Relaxed structures from a DFT study of cleavage through a sheet of Ir on Mo sites in the (100) plane of Mo (Im-3m); 2.52 Ir per nm² or 1 per 4 primitive cells of the plane, neutral cell, cut between atomic planes 1.58 Å apart

They can include metastable forms, forms that only their symmetry keeps from distorting, and reference structures, such as a clean host or a free molecule. Many lattices were held, and may come from another functional. Learned potentials proposed many of the starting structures, and made any amorphous part.

A slab (1 Ir and 39 Mo atoms), relaxed in r2SCAN with the first 8 atoms held:
40
Lattice="6.3028 0 0 0 6.3028 0 0 0 26.7" pbc="T T F"
Mo 1.576 1.576 12.553
Mo 4.727 1.576 12.553
Mo 1.576 4.727 12.553
Mo 4.727 4.727 12.553
Mo 0 0 14.128
Mo 3.151 0 14.128
Mo 0 3.151 14.128
Mo 3.151 3.151 14.128
Mo 1.409 1.409 6.368
Mo 4.897 1.742 6.368
Mo 4.557 4.557 6.369
Mo 1.742 4.898 6.368
Mo 3.161 0.009 7.795
Mo 3.142 3.142 7.795
Mo 0.008 3.161 7.795
Mo 6.295 6.296 7.8
Mo 1.574 1.574 9.409
Mo 4.73 1.579 9.409
Mo 1.579 4.73 9.409
Mo 4.724 4.724 9.408
Mo 0 0.001 10.965
Mo 3.153 0 10.962
Mo 0 3.153 10.962
Mo 3.151 3.151 10.957
Mo 1.578 1.578 15.733
Mo 4.724 1.576 15.732
Mo 1.576 4.725 15.732
Mo 4.726 4.726 15.732
Mo 6.302 -0.001 17.237
Mo 3.152 0 17.268
Mo 0 3.152 17.268
Mo 3.151 3.152 17.276
Mo 1.545 1.545 18.913
Mo 4.758 1.548 18.91
Mo 1.548 4.758 18.91
Mo 4.755 4.755 18.91
Ir 3.15 3.15 20.174
Mo 3.155 0.006 20.257
Mo 0.006 3.155 20.257
Mo 6.297 6.297 20.251

A periodic cell of the crystal with a sheet of the guest (IrMo39), relaxed in r2SCAN with its height free:
{"group": "P4/mmm", "cell": {"a": 6.303, "c": 15.733}, "sites": [["Ir", "1d", 0.5, 0.5, 0.5], ["Mo", "1b", 0, 0, 0.5], ["Mo", "2e", 0, 0.5, 0.5], ["Mo", "2g", 0, 0, 0.0995], ["Mo", "2g", 0, 0, 0.2981], ["Mo", "2h", 0.5, 0.5, 0.1011], ["Mo", "2h", 0.5, 0.5, 0.3039], ["Mo", "4i", 0, 0.5, 0.0999], ["Mo", "4i", 0, 0.5, 0.3001], ["Mo", "4j", 0.2501, 0.2501, 0], ["Mo", "8r", 0.2459, 0.2459, 0.3992], ["Mo", "8r", 0.2501, 0.2501, 0.2004]]}
